r2SCAN+rVV10 run on BaNb₂O₆(010)/cubic LaAlO₃(110) junction finished: separation work = 1.86 J/m2, minimum distance across the interface d_min = 1.85 angstrom, interface dipole (ID) = -0.236 eV
r2SCAN+rVV10 with HSE06 band edges run on V(110)/CuInSe₂(101) stack, fit 2 (remark: this method failed a lab check: a barrier's change between two metals on one substrate) finished: n-type Schottky barrier = -0.0242 eV, p-type Schottky barrier = 0.766 eV
r2SCAN+rVV10 with HSE06 band edges run on BaZrO₃(100) grown on PbS(100) finished: valence band discontinuity ΔE_v (positive if higher in BaZrO₃) = -2.33 eV, conduction band discontinuity ΔE_c (positive if higher in BaZrO₃) = 1.90 eV
r2SCAN+rVV10 run on P213 OsSi(110) on Pbam PbZrO3(100) finished: separation work = 1.33 J/m2, minimum distance across the interface d_min = 1.61 angstrom, interface dipole (ID) = 1.41 eV
r2SCAN+rVV10 with HSE06 band edges run on Nb(111)/RbO(011) stack (remark: this method failed a lab check: a barrier's change between two metals on one substrate) finished: n-type Schottky barrier = 2.64 eV, p-type Schottky barrier = 0.861 eV
r2SCAN+rVV10 with HSE06 band edges run on SnTe(110) grown on YPtSb(110) finished: valence band discontinuity ΔE_v (positive if higher in SnTe) = -0.242 eV, conduction band discontinuity ΔE_c (positive if higher in SnTe) = -0.630 eV
r2SCAN+rVV10 run on ZnTe(110)/BaCl₂(100) junction finished: separation work = 0.419 J/m2, minimum distance across the interface d_min = 2.44 angstrom, interface dipole (ID) = 0.602 eV
r2SCAN+rVV10 with HSE06 band edges run on P4/mmm Ba2Nb5O9(001) on F-43m InSb(100) (remark: this method failed a lab check: a barrier's change between two metals on one substrate) finished: n-type Schottky barrier = -0.371 eV, p-type Schottky barrier = 0.459 eV
r2SCAN+rVV10 run on cubic PbTiO₃(100)/CdTe(110) junction finished: separation work = 0.334 J/m2, minimum distance across the interface d_min = 2.35 angstrom, interface dipole (ID) = -0.455 eV
r2SCAN+rVV10 run on ZnO(10-10)/BiGaO₃(010) junction, fit 3 finished: separation work = 0.658 J/m2, minimum distance across the interface d_min = 2.00 angstrom, interface dipole (ID) = 1.24 eV
r2SCAN+rVV10 run on I4/mcm Zr2Ni(110) on C2/c ZnSiO3(100) (remark: this method failed a lab check: work of separation) finished: separation work = 3.21 J/m2
r2SCAN+rVV10 run on YbHg(100)/NiSi₃P₄(100) junction finished: minimum distance across the interface d_min = 2.80 angstrom
r2SCAN+rVV10 run on Co₂MnGe(110)/HfGeTe₄(010) junction (remark: this method failed a lab check: work of separation) finished: separation work = 0.992 J/m2
r2SCAN+rVV10 with HSE06 band edges run on TlF(001) grown on MgMoN₂(10-10) finished: valence band discontinuity ΔE_v (positive if higher in TlF) = -3.19 eV, conduction band discontinuity ΔE_c (positive if higher in TlF) = -0.972 eV
r2SCAN+rVV10 with HSE06 band edges run on ThCu₂P₂(0001) grown on rhombohedral Al₂O₃(0001) finished: valence band discontinuity ΔE_v (positive if higher in ThCu₂P₂) = 2.51 eV, conduction band discontinuity ΔE_c (positive if higher in ThCu₂P₂) = -5.34 eV
r2SCAN+rVV10 run on LaCd(100)/InN(10-10) junction finished: minimum distance across the interface d_min = 2.50 angstrom, interface dipole (ID) = -1.43 eV
r2SCAN+rVV10 with HSE06 band edges run on CoF₂(110) grown on KAs(001) finished: valence band discontinuity ΔE_v (positive if higher in CoF₂) = -2.70 eV, conduction band discontinuity ΔE_c (positive if higher in CoF₂) = 0.918 eV
r2SCAN+rVV10 with HSE06 band edges run on Sc₂O₃(110) grown on BAs(110) finished: valence band discontinuity ΔE_v (positive if higher in Sc₂O₃) = -4.55 eV, conduction band discontinuity ΔE_c (positive if higher in Sc₂O₃) = -0.616 eV
HSE06 + SOC run on Ga₀.₅In₀.₅P/In₀.₅Al₀.₃₁₂₅Ga₀.₁₈₇₅As₀.₁₂₅P₀.₈₇₅ heterojunction, strained to GaAs (001) finished: conduction band discontinuity ΔE_c (positive if higher in In₀.₅Al₀.₃₁₂₅Ga₀.₁₈₇₅As₀.₁₂₅P₀.₈₇₅) = 0.116 eV, valence band discontinuity ΔE_v (positive if higher in Ga0.5In0.5P) = 0.0809 eV, calculated band gap of Ga0.5In0.5P = 1.94 eV, calculated band gap of In₀.₅Al₀.₃₁₂₅Ga₀.₁₈₇₅As₀.₁₂₅P₀.₈₇₅ = 2.14 eV
r2SCAN+rVV10 run on TaC(100)/BaAgSb(10-10) junction finished: minimum distance across the interface d_min = 2.27 angstrom, interface dipole (ID) = 0.165 eV
r2SCAN+rVV10 with HSE06 band edges run on BAs(100) grown on AgInTe₂(001) finished: valence band discontinuity ΔE_v (positive if higher in BAs) = 0.691 eV, conduction band discontinuity ΔE_c (positive if higher in BAs) = 1.65 eV
r2SCAN+rVV10 run on Au(111)/MnTiO₃(0001) junction (remark: this method failed a lab check: work of separation) finished: separation work = 1.14 J/m2
r2SCAN+rVV10 run on TbTe(100)/LaSe(100) junction finished: separation work = 1.13 J/m2, minimum distance across the interface d_min = 2.86 angstrom, Φ(TbTe) − Φ(LaSe) = 1.05 eV
r2SCAN+rVV10 run on Mo₃Ge(100)/Mo₅Si₃(100) junction finished: separation work = 4.77 J/m2, minimum distance across the interface d_min = 2.36 angstrom, Φ(Mo₃Ge) − Φ(Mo₅Si₃) = -0.524 eV
r2SCAN+rVV10 with HSE06 band edges run on Ge(100) grown on orthorhombic BaTiO₃(100) finished: valence band discontinuity ΔE_v (positive if higher in Ge) = 3.21 eV, conduction band discontinuity ΔE_c (positive if higher in Ge) = 0.366 eV; vs experiment: the interface of Ge with BaTiO3: conduction band offset = 0.1 eV (in size, approximate; epitaxial a-axis film on Ge with half-monolayer Sr template)
r2SCAN+rVV10 with HSE06 band edges run on I4/mmm MoSi2(101) on F-43m CdSe(110) (remark: this method failed a lab check: a barrier's change between two metals on one substrate) finished: n-type Schottky barrier = -0.374 eV, p-type Schottky barrier = 1.76 eV
r2SCAN+rVV10 run on Pm-3m HoMg(100) on I-42d AgAlTe2(101) finished: minimum distance across the interface d_min = 2.87 angstrom, interface dipole (ID) = -0.923 eV
r²SCAN run on Zr₂Si [I4/mcm] finished: adhesion energy per unit area on GaN(10−10) from r2SCAN DFT = 2.78 J/m2, interfacial excess energy per unit area in contact with GaN(10−10) at the r²SCAN level = 1.23 J/m2, wetting ratio on GaN(10−10) (r2SCAN) = 0.65
r2SCAN+rVV10 run on BaAl₂Te₄(100)/WSe₂(0001) junction finished: separation work = 0.193 J/m2, minimum distance across the interface d_min = 3.68 angstrom, interface dipole (ID) = -0.0571 eV
r2SCAN+rVV10 with HSE06 band edges run on I4/mmm Ba2SnO4(001) on Amm2 BaTiO3(100), fit 3 finished: valence band discontinuity ΔE_v (positive if higher in Ba₂SnO₄) = 0.127 eV, conduction band discontinuity ΔE_c (positive if higher in Ba₂SnO₄) = 1.03 eV
r2SCAN+rVV10 with HSE06 band edges run on TiN(001) on HfO₂(210) (polar orthorhombic hafnia structure) finished: n-type Schottky barrier = 1.77 eV; vs experiment: TiN on HfO2 (monoclinic): Schottky barrier for electrons = 2 eV (film, XPS and XAS)
r2SCAN+rVV10 run on Ca₄Bi₂O(001)/Sr₄As₂O(001) junction finished: separation work = 1.10 J/m2, minimum distance across the interface d_min = 3.13 angstrom, interface dipole (ID) = 1.15 eV